Computed values

r2SCAN+rVV10 predicts that trigonal CoSb2Te5 (P-3) has a mean atomic volume of 30.2 Å3/atom.
r2SCAN+rVV10 predicts that tetragonal Au2O (P4/nmm) (spin-unpolarized) has a mean atomic volume of 16.5 Å3/atom.
r2SCAN+rVV10 gives rhombohedral AlSn3Sb3 (R3m) a mean atomic volume of 31.3 Å3/atom.
r2SCAN gives monoclinic B4C (Cm) a mean atomic volume of 7.2 Å3/atom.
r2SCAN+rVV10 gives orthorhombic AgSnTe2 (Pmmn) a mean atomic volume of 27.3 Å3/atom.
r2SCAN gives monoclinic NbN2 (C2/m) a mean atomic volume of 11.7 Å3/atom.
r2SCAN+rVV10 predicts that cubic LiCuS (F-43m) has a mean atomic volume of 13.9 Å3/atom.
r2SCAN gives monoclinic Zr5O3 (Cm) a mean atomic volume of 15.3 Å3/atom.
r2SCAN gives hexagonal SrCuO2 (P6/mmm) a mean atomic volume of 16.0 Å3/atom.
r2SCAN predicts that Ba2GaSe3 (P-1) has a mean atomic volume of 34.7 Å3/atom.
r2SCAN predicts that cubic NaMgIrH6 (P-43m) has a mean atomic volume of 9.0 Å3/atom.
r2SCAN gives monoclinic Ba4CoFeN4 (P21/m) a mean atomic volume of 22.6 Å3/atom.
r2SCAN+rVV10 predicts that B13O6S9 (P3) has a mean atomic volume of 12.7 Å3/atom.
r2SCAN gives LiSc2VN4 (P21/c) (no spin) a mean atomic volume of 10.2 Å3/atom.
r2SCAN gives rhombohedral Ga2IrO5 (R-3m) a mean atomic volume of 12.8 Å3/atom.
r2SCAN+rVV10 predicts that triclinic Cu2SnO5 (P1) has a mean atomic volume of 11.4 Å3/atom.
r2SCAN predicts that orthorhombic K3OsNb2O6(BO3)2 (Pmm2) has a mean atomic volume of 12.9 Å3/atom.
r2SCAN predicts that trigonal Ni9Se2S4 (P321) has a mean atomic volume of 13.7 Å3/atom.
r2SCAN+rVV10 gives hexagonal Sc3Zr4S7 (P-6) a mean atomic volume of 17.8 Å3/atom.
r2SCAN predicts that BaSiAs2S6 (P21/c) has a mean atomic volume of 27.4 Å3/atom.
r2SCAN gives orthorhombic Lu2FeCoC2 (Pmmm) a mean atomic volume of 14.5 Å3/atom.
r2SCAN+U gives Ru2VO4F2 (Pnnm) a mean atomic volume of 11.0 Å3/atom.
r2SCAN+rVV10 predicts that Rh2Se3 (Pbcn) has a mean atomic volume of 18.1 Å3/atom.
r2SCAN predicts that hexagonal Re3OsN (P-6m2) has a mean atomic volume of 12.6 Å3/atom.